Simulation summary

Crystal; Space group; Case; Theory; Remark; Result
amorphous HfO2 with 6.7 OH per nm²; -; "reaction HfCl4 → HfCl3* + Cl* at a full inhibitor layer of butylphosphonic acid (bound by BuPO3H2 + OH* → PC4H10O3* + H2O; 3.3 per nm²), 1.19 nm² cell"; optB88-vdW//r2SCAN+rVV10; "not checked against measurements; one patch of a glass that a learned potential made"; reaction energy (from the separated reactants to the adsorbed products) -1.27 eV
trigonal intermetallic Pd2Al3; P-3m1, No. 164; aluminum-site vacancy, Al 2d site; RPBE + dilute-defect thermodynamics; not checked against measurements; effective formation energy at low temperature (stoichiometric crystal) 1.95 eV
Zr_Cu in CuAl2(001) (θ phase, Al-terminated, site depth 1.0 Å); -; relaxed Zr position: off-site; BEEF-vdW on rescaled rev-vdW-DF2 geometries; "the same calculation in rev-vdW-DF2 missed its lab check on pure metals; a whole plane shifted sideways, so it may depend on the slab's size"; substitution energy (Zr taken from solid Zr, Cu returned to solid Cu) 0.33 eV
wurtzite GaN; P6_3mc, No. 186; technetium atom occupying a gallium lattice site, spin-polarized, total moment 2 μB at charge state +2 and 1 μB at charge state +1; DFT-HSE06; "from an extrapolated curve; such barriers missed their lab check, and real ones can be far lower"; classical capture barrier from the configuration-coordinate curves (electron capture at charge +2) 0.72 eV
polar orthorhombic (Pca21) HfO2 with Ni on 3.12% of the cation sites and compensating vacancies on 1.56% of the O sites; -; stress-free, single Hf31NiO63 special quasirandom structure, collective polarization reversal through the nonpolar tetragonal intermediate; r2SCAN+rVV10; "this method missed its lab check; the tetragonal structure is distorted; real films switch at far lower fields"; "intrinsic coercive field from the path's steepest slope (forward) 25.3 MV/cm; intrinsic coercive field from the path's steepest slope (backward) 13.6 MV/cm"
cubic Rh; Fm-3m, No. 225; Ir impurity; DFT-r2SCAN; this method missed its lab check on differences between solutes; equilibrium activation energy of diffusion by vacancies, from its most stable site 4.10 eV
wurtzite ZnO; P63mc; N on O's site next to a vacancy of O, charge -1, Cs symmetry, local vibrational mode: the highest of 3; DFT-r2SCAN; its lab check passed, but had no case like this; isotope shift of the harmonic wavenumber (¹⁵N in place of ¹⁴N at the defect's N) -17.7 cm-1
gaseous Co(MeCp)(CO)2; -; name: dicarbonyl(methylcyclopentadienyl)cobalt; binary-encounter-Bethe (BEB) theory on Hartree-Fock orbitals with an ωB97M-V threshold; "not checked against measurements; its ionization threshold is unsure; Hartree-Fock's electronic state may differ from DFT's"; "peak total electron-impact ionization cross section 20.4 Å²; electron energy at the peak of the ionization cross section 90 eV"
gas-phase dissociative ionization e⁻ + SiMe(NH2) → SiMe + NH2⁺ + 2 e⁻; -; -; ωB97M-V//ωB97X-D3(BJ); not checked against measurements; thermochemical threshold energy at 0 K 15.69 eV
elementary step Si3H8* → SiH3SiH2SiH2* + H* at the Co/Si-terminated (100) surface of CoSi; -; -; harmonic transition-state theory on optB88-vdW//rev-vdW-DF2; "the same calculation in rev-vdW-DF2 missed its lab check on barriers; it probably has a faster way to split; no saddle was found on the path"; log10 of the reaction probability per collision from the gas (300 °C) 0.0
3-atom iridium cluster on the (110) surface of silicon, each top Si atom capped by one H; -; putative ground state, reactive adsorption included; rev-vdW-DF2; "the same calculation in r2SCAN+rVV10 missed its lab check; it reacts with the surface, and a lower structure may well be missing"; "binding energy per atom against isolated adatoms (positive if bound) 1.06 eV; energy per atom relative to the bulk metal 1.04 eV; binding energy per atom against free atoms (positive if bound) 6.67 eV"
gaseous SF2Br; -; name: bromodifluorosulfur; CCSD(T)//ωB97X-D3(BJ); not checked against measurements; "vertical ionization energy 10.36 eV; vertical electron affinity 2.60 eV; adiabatic electron affinity 3.65 eV; anion vertical detachment energy 4.12 eV"
gas-phase dissociation 2-C4F8⁻ → CF3CFCFCF2⁻ + F; -; parent molecule: (E)-octafluoro-2-butene; ωB97M-V//ωB97X-D3(BJ); "not checked against measurements; the ion is twisted about the double bond"; dissociation energy at 0 K 3.65 eV
ZrN(100)-supported W_6 cluster (bare support); -; most stable configuration found, no reaction with the surface; DFT-PBEsol; the same calculation in r2SCAN+rVV10 missed its lab check; "binding energy per atom against isolated adatoms (positive if bound) 2.16 eV; energy to detach one atom as an isolated adatom 2.50 eV; energy per atom relative to the bulk metal 2.19 eV; binding energy per atom against free atoms (positive if bound) 6.96 eV; energy to split into adsorbed clusters of 4 and 2 atoms 2.87 eV; energy to split into adsorbed clusters of 3 and 3 atoms 4.42 eV"
gaseous MnCp(OH)⁺; -; quintet, cation of: (cyclopentadienyl)(hydroxo)manganese; ωB97X-D3(BJ); -; zero-point energy 2.625 eV
rutile SnO2; P42/mnm; N on O's site next to interstitial H, charge +1, spin 1/2, about Cs symmetry, nucleus: Sn with 5 O at 2.03 to 2.07 Å and 1 N at 2.13 Å, 2.13 Å from the atom with the most spin; DFT-HSE06; a lower, rearranged state exists; "net spin on the atom (in its Voronoi cell) -0.005 electrons; net s spin on the atom (in its PAW sphere) -0.006 electrons; net p spin on the atom (in its PAW sphere) -0.008 electrons; net d spin on the atom (in its PAW sphere) 0.001 electrons; net f spin on the atom (in its PAW sphere) 0.003 electrons"
bare AlN(11-20); -; "reaction SiH4(g) → SiH3* + H* (dissociative adsorption; SiH3 goes to the N atom and H to the Al atom) at two bonded surface atoms (bare Al and bare N), 1.07 nm² surface cell"; ωB97M-V//r2SCAN+rVV10; r2SCAN+rVV10 missed its lab check on barriers; "activation barrier (from the adsorbed state) 0.07 eV; transition-state energy (relative to the separated reactants) -0.70 eV; reverse barrier 1.07 eV"
the gas-phase dissociative electron attachment e⁻ + ZrCl3(OMe) → ZrCl3⁻ + OCH3; -; -; CCSD(T)//ωB97X-D3(BJ); "not checked against measurements; a ground state's spin is unsure"; thermochemical threshold energy at 0 K 3.67 eV
amorphous InGaZnO4; -; "Zn atom (bonded to 4 O; 3.07 Å from the defect) at an O vacancy holding two H (charge 0; as two H on metals; the missing O was bonded to 2 Ga and 1 Zn; nearest metals Ga at 1.7 Å, Ga at 1.9 Å, Zn at 2.0 Å, Zn at 3.8 Å and In at 3.9 Å)"; LAK on r2SCAN geometries; "such values missed their lab check; a learned potential made the glass; the sign means little, as η is near 1"; quadrupole coupling C_Q of ⁶⁷Zn -25.0 MHz
the reaction MoO(OH)N* + H* → MoON* + H2O* on Mo/N-terminated β-Mo2N(001); -; -; rev-vdW-DF2; this method puts whole depositions too far uphill; reaction energy (each species adsorbed separately) 1.36 eV
Sn_Se in free-standing monolayer 1T-PtSe2; -; -; rev-vdW-DF2; "an unsure charge correction; such values missed their lab check"; "transition level above valence band (+2/+1) -0.58 eV; transition level below conduction band (+2/+1) 1.89 eV; transition level relative to the vacuum level (+2/+1) -6.45 eV; transition level above valence band (-1/-2) 1.79 eV; transition level below conduction band (-1/-2) -0.48 eV; transition level relative to the vacuum level (-1/-2) -4.07 eV"
rearranged form of fluorinated monoclinic ZrO2(-111), with F, after adsorbing 1.5 HF per nm²; -; reaction HF(g) → HF(surface, split or whole), 1.33 nm² cell; HSE06//r2SCAN+rVV10; not checked against measurements; "mean reaction energy (from zero up to this coverage) -0.66 eV; mean reaction energy (from 0.8 per nm² up to this coverage) -0.56 eV"
Zn-Ti co-doped wurtzite GaN with 12.5% Zn and 12.5% Ti on the cation sites; -; fully relaxed, one Ga36Zn6Ti6N48 SQS, lowest unconstrained polarization switching pathway found for 48 f.u.; r2SCAN+rVV10; -; "volume per cation site (at the transition state) 23.50 Å³; c/a ratio (at the transition state) 1.626; calculated band gap (at the transition state) 1.6 eV"
clean Cu(111) surface; -; "reaction [C5H3N]H* + RuO4 → [C5H3N]ORuO2(OH)* at a full inhibitor layer of pyridine (bound by pyridine → C5H4N* + ½ H2; 4.7 per nm²), surface cell area 1.48 nm², p = 10 Pa"; transition-state theory on r2SCAN+rVV10; "not checked against measurements; with estimated vibrations"; "Arrhenius activation energy of the reaction from the adsorbed state (250 °C) 1.86 eV; log10 of the prefactor of the reaction from the adsorbed state in s⁻¹ (250 °C) 13.2; log10 of the rate constant of the reaction from the adsorbed state in s⁻¹ (250 °C) -4.7; log10 of the reverse rate constant in s⁻¹ (250 °C) -2.5; log10 of the reaction probability per collision (250 °C) 0.0"
a single Ru adatom on Ru(0001) with Sn in a quarter of its top layer; -; -; RPBE; "the same calculation in r2SCAN+rVV10 missed its lab check on metal adatoms; functionals disagree on its spin; the added element's arrangement is assumed"; adsorption energy from the free atom (negative if bound) -4.338 eV
dissociation of adsorbed CH3CH into adsorbed CH2CH and H on Mo/Si-terminated tetragonal MoSi2(110); -; -; harmonic transition-state theory on r2SCAN+rVV10//rev-vdW-DF2; the same calculation in rev-vdW-DF2 missed its lab check on barriers; "log10 of the forward rate constant in s⁻¹ (200 °C) 6.3; log10 of the forward rate constant in s⁻¹ (300 °C) 7.4; log10 of the forward rate constant in s⁻¹ (400 °C) 8.1; log10 of the backward rate constant in s⁻¹ (300 °C, per site at unit coverages) 8.7"
amorphous 10:1:1 indium-gallium-zinc oxide; -; "O atom (bonded to 2 In and 2 Zn; 2.55 Å from the defect) at interstitial H (charge -1; as a hydroxyl; nearest metals In at 2.5 Å, In at 2.6 Å, In at 2.8 Å, In at 2.8 Å and Zn at 3.4 Å)"; HSE06 on r2SCAN geometries; "such values missed their lab check; a learned potential made the glass; it may ionize in a larger cell; metals trap two of the electrons, and in HSE06 such forms are almost never as stable as charge +1"; quadrupole coupling C_Q of ¹⁷O 1.79 MHz
unpassivated, adsorbate-free Si(001) surface, 2×1; -; reaction Sn (adatom) + Si (top layer) → Sn (top layer) + Si (adatom) (an adatom's exchange into the top layer), 2.36 nm² surface cell; rev-vdW-DF2//r2SCAN+rVV10; "not checked against measurements; a bare dimer is flat rather than buckled in some state"; reaction energy 0.23 eV
clean (001)-oriented C54 TiSi2 surface; -; F atom (bonded to Ti of the surface) of reacted octafluorocyclobutane (split into F (on Ti), C4F5 (on Ti) and 2 × F (on Si and Ti)), adsorbate coverage of 0.64 per nm²; RPBE ΔSCF on r2SCAN+rVV10 geometries; "not checked against measurements; the thin slab distorts; the surface is metastable, as it has a lower form; other products may be lower"; core-level F 1s binding-energy shift (relative to F bonded to C in gaseous C4F8, after adding the adsorbate-free surface's work function) -7.29 eV
the reaction MoO2Br2* → MoOBr2* + O* on Mo(110) precovered with 10.7 H per nm²; -; 1.12 nm² cell; harmonic transition-state theory on r2SCAN+rVV10//rev-vdW-DF2; "the same calculation in rev-vdW-DF2 missed its lab check on clean surfaces' barriers; it may split as it lands; the layer rearranges into a higher form than its reference, and a lower one may exist; may be too fast, as any rise to the separated fragments isn't counted"; "log10 of the forward rate constant in s⁻¹ (200 °C) 7.6; log10 of the forward rate constant in s⁻¹ (300 °C) 8.5; log10 of the forward rate constant in s⁻¹ (400 °C) 9.1"
O-deficient, Ca-doped monoclinic Hf0.5Zr0.5O2 (P21/c), 3.12% of cation sites holding Ca and 1.56% of O sites empty for charge neutrality; -; epitaxially strained to the (001) plane of the polar phase at -2% biaxial strain, in its own lowest-energy orientation, single Zr16Hf15CaO63 SQS; r2SCAN+rVV10; -; "monoclinic angle 97.9 degrees; volume per cation site 33.80 Å³; mean in-plane stress (positive if tensile) -9.7 GPa"
amorphous Si3N4, surface groups: 4.3 NH2/nm² + 4.3 NH/nm²; -; "reaction N-H* + Hf(NMe2)4 → N-Hf(NMe2)3* + HNMe2 (Hf(NMe2)4 = tetrakis(dimethylamido)hafnium) at a full inhibitor layer of butyltrihydroxysilane (bound by Si(nBu)(OH)3 + NH2* → SiC4H11O3* + NH3; 3.4 per nm²), less one molecule per cell,, 1.16 nm² supercell"; ωB97M-V//r2SCAN+rVV10; "not checked against measurements; its edge-sharing tetrahedra may be unusually reactive; one patch of a glass that a learned potential made; the reference layer relaxed to a lower form; the slab has a lower form"; reaction energy (from the separated reactants to the adsorbed products) -0.54 eV